With SevenNet-l3i5 (machine-learned potential), we obtain for Al5Co2CuPtRu (Cm) (ε_[010] = -1.5%, uniaxial) a volume of 14.1 Å³ per atom.
With DFT (PBEsol), we obtain for AuH6InRb2 (I4/mmm) a formation energy of -0.08 eV per atom.